DFT results

Calculations on rhombohedral HgSSe4Zn4 [R3m, no. 160] ((10-10) plane strained biaxially by +0.5%) with CAM-B3LYP yield a calculated band gap of 3.58 eV.